Computed values

We ran r2SCAN meta-GGA on SrIrTeO₆ in P312 and found that its one-dimensional r.m.s. amplitude of vibration of strontium atoms at 298 K is 0.086 Å, its one-dimensional r.m.s. amplitude of vibration of iridium atoms at 298 K is 0.065 Å, its one-dimensional r.m.s. amplitude of vibration of tellurium atoms at 298 K is 0.066 Å and its one-dimensional r.m.s. amplitude of vibration of oxygen atoms at 298 K is 0.090 Å. We ran r²SCAN+rVV10 on Ba₃IrCl₂ in C2/m and found that its electric field gradient Vzz at Ir is -17.5 ×10²¹ V/m², its (Vxx − Vyy)/Vzz at the Ir site is 0.04, its unsigned quadrupole coupling constant (QCC) of Ir is 345 MHz and its highest zero-field quadrupole resonance frequency of the Ir nuclei is 173 MHz.